First-principles data

Crystal & Symmetry & System & Method & Remark & Result \\
\hline
AlB2-type NbB2 & P6/mmm & - & r2SCAN & - & average DOS within approximately ±0.4 eV of the Fermi level 0.316 states/eV per atom \\
Ti-Ru-Os compound Ti$_{3}$RuOs$_{2}$ & P-3m1 & - & optB88-vdW & - & average DOS within approximately ±0.4 eV of the Fermi level 0.265 states/eV per atom; mixing enthalpy with respect to Pm-3m TiOs and Pm-3m TiRu 0.020 meV atom⁻¹ \\
Ba-Sr compound BaSr & Pm-3m & - & r2SCAN & - & average DOS within approximately ±0.4 eV of the Fermi level 1.376 states/eV per atom \\
Li2AlZn & Pmma & 2 + 2 superlattice & PBE+D4 & - & average DOS within approximately ±0.4 eV of the Fermi level 0.229 states/eV per atom \\
B1 LaTe & - & - & PBEsol & - & average DOS within approximately ±0.4 eV of the Fermi level 0.634 states/eV per atom \\
AlB2-type ZrB$_{2}$ & - & - & PBE & - & average DOS within approximately ±0.4 eV of the Fermi level 0.091 states/eV per atom \\
Nb & Im-3m & - & LDA & - & average DOS within approximately ±0.4 eV of the Fermi level 1.302 states/eV per atom \\
zirconium niobium carbide (ZrNbC$_{2}$) & P4/mmm & superlattice with 1/1 periodicity & LDA & - & average DOS within approximately ±0.4 eV of the Fermi level 0.306 states/eV per atom; ħω_p (directional average) 5.913 eV; intraband plasma frequency ω$_{p}$ (E ∥ ab) 5.751 eV; unscreened plasma frequency along c 6.224 eV; direction-averaged ρλ 10.17 10⁻¹⁶ Ω m²; ab-plane ρ × λ 10.65 10⁻¹⁶ Ω m² \\
Sc$_{4}$SN$_{3}$ & Pm-3m & - & LDA & - & average DOS within approximately ±0.4 eV of the Fermi level 0.151 states/eV per atom; maximum zone-centre phonon frequency ω$_{max}$ of the modelled cell 586.8 cm^-1 \\
Ba-Sr compound Ba$_{3}$Sr & Fm-3m & - & PBE+D3 & - & average DOS within approximately ±0.4 eV of the Fermi level 1.427 states/eV per atom \\
LiAg & P4/nmm & 2 + 2 superlattice & PBEsol & - & average DOS within approximately ±0.4 eV of the Fermi level 0.305 states/eV per atom; ħω_p (directional average) 6.319 eV; intraband plasma frequency ω$_{p}$ (E ∥ ab) 6.615 eV; unscreened plasma frequency along c 5.683 eV; direction-averaged ρλ 11.73 10⁻¹⁶ Ω m²; ab-plane ρ × λ 10.78 10⁻¹⁶ Ω m² \\
zinc cadmium oxide (ZnCdO$_{2}$) & P4/mmm & - & rSCAN & doubtful & average DOS within approximately ±0.4 eV of the Fermi level 0.019 states/eV per atom \\